Calculated properties

When a Si atom (bonded to 3 H and N, and to 3 Co of the surface; one of 2 alike) of intact adsorbed trisilylamine on Co(0001) (clean surface) (coverage 1.19 × 10¹⁴ cm⁻²) is calculated with r²SCAN on r²SCAN+rVV10 geometries (remark: at best metastable, as a reacted form is lower), the ground-state QTAIM charge of Si is 2.26 e, the Q_Bader of Si (final state, incl. core-hole charge) is 1.22 e and the adsorbate Bader electron gain in the core-hole state (overstates charge transfer) is 1.08.

We ran transition-state theory on r²SCAN+rVV10 with PBEsol's prefactor on a single Si adatom on the Ru(10-10) surface (remark: this method missed its lab check on barriers; the slab's magnetism may be an artefact) and found that its adatom hop rate per path along the easy diffusion direction at 25 °C is 240 s⁻¹, its adatom hop rate per path along the easy diffusion direction at 100 °C is 30000 s⁻¹, its adatom hop rate per path along the easy diffusion direction at 250 °C is 7.7e+06 s⁻¹ and its adatom hop rate per path along the easy diffusion direction at 400 °C is 1.7e+08 s⁻¹.

When [Pb(SO4)2(H2O)3]²⁻(aq) (roughly square pyramidal, singlet, ligand bound by 2 sulfuryl O; ligand, in any protonation state: sulfate) is calculated with B3LYP-D4/C-PCM with no outer waters, the d(O–H) of the most positively charged hydrogen is 0.970 Å, the zero-point vibrational energy is 281.6 kJ mol⁻¹ and the CN(Pb) is 5.

When the S(Si)–O(i) complex in diamond cubic Si in Fd-3m (spin magnetic moments of 0 and 1 μB in charge states +2 and +1, respectively) is calculated with DFT (r2SCAN) (remark: this method missed its lab check), the trap level Et − Ev (2+/+) is 0.19 eV and the trap depth Ec − Et (2+/+) is 0.58 eV.

When the gas-phase dissociative ionization e⁻ + PtMe3(NH2) → PtMe2(NH2) + CH3⁺ + 2 e⁻ is calculated with B2GP-PLYP-D3(BJ)//ωB97X-D3(BJ) (remark: not checked against measurements), the 0 K thermochemical limit for the reaction is 11.82 eV.

We ran DFT (r2SCAN) on a Zn atom (bonded to 4 O; 3.84 Å from the defect) at an O vacancy (charge 0; the missing O was bonded to 3 Ga and 1 Zn; nearest metals Ga at 1.4 Å, Ga at 1.8 Å, Zn at 2.6 Å, Ga at 2.8 Å and Ga at 3.5 Å) in a-Ga-Zn-O (cation ratio Ga:Zn = 5:1) (remark: not checked against measurements; a learned potential made the glass; includes a lasting rearrangement of the glass; with the core hole its sign may differ) and found that its initial-state chemical shift of the Zn 1s binding energy from its mean in the defect-free film is 0.06 eV and its initial-state contribution to the Zn 1s binding energy shift, referenced to the same atom with no defect present is -0.03 eV.

We ran transition-state theory on HSE06-D3(BJ)//r²SCAN+rVV10 on the reaction O-Ti(OiPr)3* + H2O → O-Ti(OH)(OiPr)2* + iPrOH (co-reactant's ligand exchange; following O-H* + Ti(OiPr)4 → O-Ti(OiPr)3* + iPrOH; the grafted Ti is bonded to two O and one OH of the surface) on amorphous Ta2O5 surface bearing 4.7 OH groups per nm² (surface supercell of 1.27 nm²) (remark: r2SCAN+rVV10 missed its lab check on barriers; one patch of a glass that a learned potential made; the barrier may be largely the molecule's release from another site; the products lie above the transition state) and found that its common logarithm of the rate constant in s⁻¹ for the adsorbed reactant to cross the barrier at 300 °C is 5.4 and its common logarithm of the rate constant in s⁻¹ for the adsorbed reactant to cross the barrier at 400 °C is 6.5.

When cleavage on the (111) plane of TaC in Fm-3m (cut between atomic planes 1.29 Å apart, with C outermost on one side and Ta on the other) is calculated with DFT (r2SCAN) (remark: r2SCAN probably overstates the clean faces' magnetism), the maximum local magnetic moment at a rigid opening of 2.6 Å is 0.29 μ_B, the maximum local magnetic moment at a rigid opening of 3.6 Å is 0.36 μ_B and the largest magnetic moment on any atom after complete rigid separation is 0.39 μ_B.

We ran harmonic transition-state theory on RPBE//rev-vdW-DF2 on the reaction IrCl(CO)3* → Ir(CO)3* + Cl* on Al/Ir-terminated IrAl(110) precovered with 7.8 H per nm² (1.02 nm² cell) (remark: a bond is so stretched that an adsorbate may be little more than its pieces; an adsorbed state may be short-lived; may be too fast, as any rise to the separated fragments isn't counted) and found that its 200 °C forward rate constant, log10(k/s⁻¹) is 10.9, its 300 °C forward rate constant, log10(k/s⁻¹) is 11.2 and its 400 °C forward rate constant, log10(k/s⁻¹) is 11.5.

We ran harmonic transition-state theory on rev-vdW-DF2 on the surface step CHCCH(O)CHCCH* + O* → CHCCHCH(O)CC* + OH* on the (100) face of rhodium (remark: this method missed its lab check on barriers) and found that its common logarithm of the rate constant of the forward reaction in s⁻¹ per site, at 200 °C and unit coverages is -2.2, its common logarithm of the rate constant of the forward reaction in s⁻¹ per site, at 300 °C and unit coverages is 0.4, its common logarithm of the rate constant of the forward reaction in s⁻¹ per site, at 400 °C and unit coverages is 2.2 and its log10 kb (s⁻¹ per site, unit coverages) at 300 °C is 2.2.

When the reaction O-H* + MoO2Cl2 → O-MoO2Cl* + HCl (first ligand exchange) on hydroxylated monoclinic ZrO2(-111), with 2.3 terminal OH, 2.3 bridging OH and 2.3 H2O per nm² (simulation cell of area 1.33 nm²) is calculated with r²SCAN+rVV10 (remark: other bonds change too), the ΔZPVE from isolated reactants to isolated products is -0.11 eV.

We ran rev-vdW-DF2//r²SCAN+rVV10 on the reaction SiH3(NiPr2) → SiH3* + NiPr2* (dissociative adsorption) on bare GaAs(110) (1.35 nm² cell) (remark: r2SCAN+rVV10 missed its lab check on barriers; a higher saddle may lie on the way) and found that its forward reaction barrier from the adsorbed state is 1.44 eV, its saddle-point energy relative to the separated reactants is 0.73 eV, its ΔE‡_rev is 0.94 eV and its max(Ej − Ei) over all states i and later states j of the reaction path is 1.44 eV.

We ran r²SCAN-D4/SMD//B3LYP-D4 on the aqueous cleavage of the In-O bond of In(OH)2(H2O)-OGa(OH)2(H2O) (a cluster model of an oxide of In, Ga, Zn or Sn, such as IGZO or ITO) by HF with H3O⁺ (3 additional explicit water molecules, 1 M preassociated etchant, incoming ligand binds to the metal first) (remark: this method missed its lab check; the change with temperature is unreliable; the metal has fewer neighbors than in many solids, so may react far more easily than its film; the metal may hold too few waters; ωB97M-V's barriers on metals are below measured ones; forms with a further bridge, which can be much lower, were left out) and found that its log10 of the Eyring rate constant per bond (s⁻¹) at 80 °C and 1 M preassociated etchant is 6.3.

We ran binary-encounter-Bethe (BEB) theory on G0W0 levels//ωB97X-D3(BJ) on gaseous StBu (name: tert-butanethiyl radical) (remark: not checked against measurements) and found that its total electron-impact ionization cross section at 10 eV is 0.168 Å², its total electron-impact ionization cross section at 12 eV is 0.734 Å², its total electron-impact ionization cross section at 15 eV is 2.35 Å², its total electron-impact ionization cross section at 20 eV is 5.94 Å², its total electron-impact ionization cross section at 30 eV is 11.0 Å² and its total electron-impact ionization cross section at 50 eV is 14.9 Å².

We ran optB86b-vdW on r²SCAN geometries on Cr diffusion via vacancies in AuAl2 in Fm-3m (substitutional on the Al site, paired with V_Al) (remark: not checked against measurements; activation energies built on it missed their lab check) and found that its barrier to long-range 3D migration is 1.04 eV and its highest transition-state energy among the impurity hops, referenced to the ground-state impurity–vacancy complex is 1.08 eV.

We ran r²SCAN molecular dynamics on the recoil ejection of CuCl from the surface of (111)-oriented copper with 9.1 × 10¹⁴ chlorine atoms/cm² added to its bare surface (CuCl kicked as a unit along the outward surface normal, shared ligands included, bound by 9 Cu-Cu, 2 Cu-Cl and 2 Cl-Cu bonds, Cu 1.60 Å below the topmost atom, 0.66 nm² supercell, T = 0 K, one 5.297 eV recoil trajectory) and found that its net spin moment inside the atomic spheres of the CuCl at 16.43 fs is 0.00 μ_B, its net spin moment inside the atomic spheres of the CuCl at 33.85 fs is 0.00 μ_B, its net spin moment inside the atomic spheres of the CuCl at 54.49 fs is 0.00 μ_B, its net spin moment inside the atomic spheres of the CuCl at 76.49 fs is 0.00 μ_B, its net spin moment inside the atomic spheres of the CuCl at 97.16 fs is 0.00 μ_B and its net spin moment inside the atomic spheres of the CuCl at 120.81 fs is 0.00 μ_B.

When an O atom (bonded to 1 In and 2 Ga; 2.78 Å from the defect) at an O vacancy (charge +2; the missing O was bonded to 1 In and 2 Ga; nearest metals Ga at 2.1 Å, In at 2.1 Å, Ga at 2.6 Å, Ga at 3.0 Å and In at 3.5 Å) in amorphous In-Ga-Zn-O (In:Ga:Zn = 1:4:1) is calculated with LAK on r²SCAN geometries (remark: such values missed their lab check; a learned potential made the glass), the ¹⁷O quadrupolar coupling constant C_Q is 4.09 MHz.

We ran hybrid DFT (HSE06) on V_Ga near the interface of pseudomorphic Al0.25Ga0.75N on GaN(0001) (in Al0.25Ga0.75N, 1.6 Å from interface 1 (GaN (0001), Ga face, against Al0.25Ga0.75N), 4 N first neighbours) (remark: one site in one model; the defect moves or rebonds away from this site; this method missed its lab check; includes rebonding) and found that its ΔQ (+3/0) is 11.5 amu^½ Å.

When Ir dissolved in ZrB2 in P6/mmm (rich limits from the elemental reference phases or the onset of spontaneous vacancy formation, neglecting secondary compound phases) is calculated with RPBE on r²SCAN geometries (remark: not checked against measurements; may not be converged with the cell's size; this route is in doubt), the activation energy for interstitial diffusion at equilibrium under Zr-rich conditions, referenced to the most stable site is 8.13 eV and the activation energy for interstitial diffusion at equilibrium under B-rich conditions, referenced to the most stable site is 8.84 eV.

We ran r²SCAN+rVV10//rev-vdW-DF2 on the reaction MoCp(CO)2(NO)* → Mo(cyclo[CCHCHCHCH])(CO)2(NO)* + H* on Mo(110) precovered with 4.6 NH per nm² (A = 1.75 nm²) (remark: the same calculation in rev-vdW-DF2 missed its lab check on clean surfaces' barriers; an adsorbed state may be short-lived; the barrier may be far too high, as the path may not begin at the reactant's lowest pose) and found that its reaction barrier measured from the adsorbed reactant is 1.35 eV.

When the etch step (*N)SiF3 + COF2(g) → *N(COF) + SiF4(g) (COF2 breaking the last Si-N back bond; once the site has reacted with 2 HF) on β-Si3N4(0001) with 6.0 F and 6.0 NH per nm² (1.50 nm² cell) is calculated with HSE06-D3(BJ)//r²SCAN+rVV10 with a ωB97M-V cluster correction (remark: r2SCAN+rVV10 missed its lab check on barriers), the ΔE‡ relative to the adsorbed reactants is 2.82 eV, the relative TS energy (separated reactants = 0) is 2.49 eV, the Ea,rev (from adsorbed products) is 3.57 eV and the effective barrier (largest energy rise from an earlier to a later state along the pathway, including desorption) is 2.82 eV.

When Fe on Ga's site near the interface of amorphous HfO2 on amorphous InGaZnO4 (2.9 Å into the amorphous InGaZnO4 from interface 1) is calculated with TASK (remark: one site in one model), the +1/0 trap level above the valence band edge of amorphous InGaZnO4 is 0.62 eV.

When gaseous IrH(EtCp)(NH2)(CO) is calculated with ωB97X-D3(BJ), the dipole moment is 2.52 D.

We ran DFT (r2SCAN) on an O atom (bonded to 4 In; 3.92 Å from the defect) at an O vacancy holding one H (charge +1; as H on metal; the missing O was bonded to 1 In and 3 Zn; nearest metals Zn at 2.0 Å, In at 2.2 Å, Zn at 2.3 Å, In at 3.0 Å and Zn at 3.1 Å) in a-In-Zn-O (cation ratio In:Zn = 1:1) (remark: not checked against measurements; a learned potential made the glass; includes a lasting rearrangement of the glass; without the cell's charged background, about 0.2 eV higher per unit of positive charge; with the core hole its sign may differ) and found that its initial-state chemical shift of the O 1s binding energy from its mean in the defect-free film is -0.11 eV and its initial-state contribution to the O 1s binding energy shift, referenced to the same atom with no defect present is 0.07 eV.